r2SCAN gives Ba4Pb3S8Sn (space group P1) an electron effective mass of 0.38 mₑ.
vdW-DF-cx gives MgCdZn2O4 (space group Amm2) an electron effective mass of 0.19 mₑ.
PBEsol predicts that Cs3La2LuS6 (space group C2/m) (remark: doubtful) has an electron effective mass of 0.53 mₑ.
PBEsol predicts that Al3CdGaMgO8 (space group R3m) has an electron effective mass of 0.31 mₑ.
PBE predicts that BaCaO12Pb2Ti4 (space group Amm2) (remark: doubtful) has an electron effective mass of 0.93 mₑ.
AM05 gives GeN2OTi (space group Cc) (remark: doubtful) an electron effective mass of 2.04 mₑ.
PBE+D3(BJ) predicts that S3TeW2 (space group Pmn21) (remark: doubtful) has an electron effective mass of 0.53 mₑ.
r2SCAN predicts that BaO6SrZr2 (space group R3m) has an electron effective mass of 0.53 mₑ.
PBEsol gives MgO6Si2Zn (space group I222) an electron effective mass of 0.49 mₑ.
LDA predicts that Cs4Sb3P3 (space group Cm) has an electron effective mass of 0.65 mₑ.
PBEsol predicts that Au2KNa5O2 (space group I4/mmm) has an electron effective mass of 0.26 mₑ.
optB86b-vdW gives AlIn2N6Sc3 (space group Cm) an electron effective mass of 0.51 mₑ.
PBEsol predicts that SSe3Tl3V (space group R3m) (remark: doubtful) has an electron effective mass of 1.35 mₑ.
r2SCAN+rVV10 gives a two-dimensional (2D) nanosheet of S3SeW2 (space group Pm) (2 monolayers) an electron effective mass of 0.31 mₑ.
optB88-vdW predicts that a sheet of α-SnSe (space group Pnma) (1 layer) (remark: doubtful) has an electron effective mass of 0.18 mₑ.
r2SCAN+rVV10 gives a two-dimensional (2D) nanosheet of CrGeTe3 (space group R-3) (number of layers: 1) an electron effective mass of 0.34 mₑ.
PBE+D4 predicts that Li4SSe (space group R-3m) has an electron effective mass of 0.43 mₑ.
LDA gives CdSe5Zn4 (space group Cm) an electron effective mass of 0.07 mₑ.
PBEsol+D3(BJ) gives a sheet of InTe (space group R3m) (1 layer) an electron effective mass of 0.14 mₑ.
PBE gives Mg2TiGeO6 (space group R3) an electron effective mass of 1.26 mₑ.
PBEsol gives Cs3H4Rb (space group Pm-3m) an electron effective mass of 0.47 mₑ.
PBEsol predicts that Zn5SSe3Te (space group Imm2) has an electron effective mass of 0.10 mₑ.
vdW-DF2 gives GaInO14Sc2Si4 (space group C2) an electron effective mass of 0.61 mₑ.
r2SCAN gives AlGaLa2O6 (space group R-3) an electron effective mass of 1.20 mₑ.
revTPSS gives PbSSnTe (space group R3m) (remark: doubtful: the gap is so narrow that the bands may be inverted) an electron effective mass of 0.12 mₑ.
PBE+D3(BJ) predicts that Mg4SSe2Te (space group I-42m) has an electron effective mass of 0.21 mₑ.
PBE gives Ge3Sn3N8 (space group Pm) an electron effective mass of 0.14 mₑ.
SCAN predicts that GeO12Si4Sn (space group C2) has an electron effective mass of 0.60 mₑ.
PBE gives Mg2S6SeTeZn6 (space group Cm) an electron effective mass of 0.16 mₑ.
PBE predicts that N4NaScZn4 (space group P2/m) has an electron effective mass of 0.15 mₑ.
r2SCAN+rVV10 gives a two-dimensional (2D) nanosheet of 2H-SSeW (2 monolayers) an electron effective mass of 0.60 mₑ.
PBE+D3(BJ) predicts that Mo3S5Se (space group Cm) (remark: doubtful) has an electron effective mass of 0.60 mₑ.